Computed values

| crystal | space group | system | functional | remark | result |
|---|---|---|---|---|---|
| Sr2CaI6 | - | neutral V_Ca center in a sheet, 45-atom simulation cell, with respect to the elemental phases | r²SCAN+D3(BJ)-ATM | doubtful: it includes the strain energy of another functional's geometry | defect formation enthalpy ΔHf 7.28 eV |
| Hg2Zn3S3Te2 | #8 | - | DFT (r2SCAN) | - | electron band mass 0.08 mₑ |
| MgCoZn12 | #12 | neutral Co_Zn center (site 2 of 4), 28-atom simulation cell, with respect to the elemental phases | hybrid DFT (HSE06) | doubtful: it includes the strain energy of another functional's geometry | defect formation enthalpy ΔHf 0.51 eV |
| BaRh2In | R-3m | (10-10) surface, 8.0 Å film | r²SCAN+SOC | doubtful: it includes the strain energy of another functional's geometry | surface energy γ 1.14 J m⁻² |
| beta-Mn3Al9Si | - | - | DFT-PBEsol | doubtful: the moment doesn't fit the electron count, so bands are partly filled on this k-mesh | maximum atom-resolved spin moment 0.925 μ_B |
| orthorhombic BeSiN2(100) surface | - | thickness t = 12.4 Å | DFT (LDA) | - | electron affinity (EA) 3.58 eV |
| Ta3WN4 | #5 | - | DFT-PBEsol | - | DOS within ~0.4 eV of EF 0.336 states/eV per atom; ω_max(Γ) of the simulation cell 594.0 cm-1; formation energy referenced to the I41md phases of WN and TaN 6.241 meV atom⁻¹ |
| Ni2In-type MnCoGe | - | Al_Ge center, 1 in every 12 substituted | DFT-PBEsol | - | substitution energy E_sub -0.07 eV |
| TiGe2 | #11 | - | PET-OMat-S (machine-learned potential) | - | G_VRH 58.47 GPa; Young's modulus E in the Hill approximation 146.9 GPa; νH 0.257; isotropic aggregate VP 5.232 km s⁻¹; aggregate shear-wave velocity VS 2.994 km s⁻¹; Debye temperature from elastic constants 389.9 K |
| BaSrAgSb | F-43m | - | revPBE0 | - | median of the energy distribution of optical transitions 1.692 eV |
| TaMoS4 | #7 | - | rVV10 | without LO-TO splitting | top zone-centre optical mode 381 cm-1 |
| SrCaTi2O6(100) surface | #121 | thickness t = 10.8 Å | DFT-PBEsol | - | electron affinity (EA) 3.69 eV |
| AgPd23Cu8B4 | #99 | - | rev-vdW-DF2 | - | DOS within ~0.4 eV of EF 0.599 states/eV per atom |
| NbPd2(110) surface | #139 | thickness t = 9.4 Å | DFT-PBEsol | - | DOS within ~0.2 eV of EF 0.804 states/eV per atom |
| Pd5Al2 | #15 | Pt_Pd center (12-fold site), 1 in every 20 substituted | hybrid DFT (HSE06) | - | DOS within ~0.4 eV of EF 0.259 states/eV per atom |
| Nb3Al2C | #213 | Cr_Nb center, 1 in every 24 substituted | DFT (r2SCAN) | - | a-axis lattice constant 7.080 Å; average distance from the dopant site to its 2 nearest neighbors 2.111 Å; relative change in volume per atom -0.639 % |
| Hf2CN(110) surface | #129 | thickness t = 4.6 Å | DFT-PBEsol | - | computed VBM–CBM gap 0.00 eV |
| WMoO6 | #6 | nanosheet, 1-layer-thick film | LAK | doubtful | ionization potential 9.18 eV |
| YbRu2Ge2(100) surface | #139 | thickness t = 8.4 Å | hybrid DFT (HSE06) | - | computed VBM–CBM gap 0.00 eV |
| MgAl2Se4 | #166 | nanosheet, 1-layer-thick film | rVV10 | - | direction-averaged hole mass mh (harmonic mean) 0.543 mₑ |
| zeta-Cu10Sn3 | #176 | Au_Cu center (site 2 of 4), 1 in every 20 substituted | MS0 | - | DOS within ~0.4 eV of EF 0.229 states/eV per atom |
| CrAsTe(100) surface | #29 | thickness t = 9.4 Å | DFT (r2SCAN) | - | surface energy γ 0.71 J m⁻² |
| Pt2Au | #139 | - | DFT (r2SCAN) | - | atomic volume 16.0 A^3/atom |
| Au4Ag5In | - | (100) slab, around 7 Å in thickness, indices relative to the ordered structure's axes, outermost Ag exchanged for Pt | hybrid DFT (HSE06) | doubtful | DOS within ~0.2 eV of EF 0.211 states/eV per atom |
| Ca4PdIn | #15 | - | DFT-PBEsol | - | atomic volume 29.3 A^3/atom |
| La6Mn2InGaS14 | P3 | - | r²SCAN+rVV10 | not the ground state | atomic volume 23.2 A^3/atom |
| TiHf2TaSe8 | P2/m | Nb substituting for Hf (site 1 of 2), 1 in 4 | r²SCAN+D3(BJ)-ATM | - | DOS within ~0.4 eV of EF 0.411 states/eV per atom |
| Fe4GaAl5 | #123 | In_Ga center, 1 in every 4 substituted | DFT (r2SCAN) | doubtful | substitution energy E_sub -0.13 eV |
| AgSbS(100) surface | #62 | thickness t = 6.2 Å | mBEEF | doubtful: it includes the strain energy of another functional's geometry | surface energy γ 0.18 J m⁻² |
| Pd3Te2(0001) surface | #155 | thickness t = 7.9 Å | DFT-PBEsol | - | surface energy γ 1.17 J m⁻² |
| NaAgF2(100) surface | #12 | thickness t = 5.4 Å | HSEsol | - | ionization potential 6.84 eV |
| Ba2Zn4Ga3Si | #115 | neutral V_Ga center (5-fold site), 30 atoms/cell | BEEF-vdW | - | DOS within ~0.4 eV of EF 0.455 states/eV per atom |